{"compound": "cubic ZnTe", "method": "r2SCAN with spin-orbit coupling", "valley splitting at the valence band maximum (r2SCAN) [meV]": 0.000}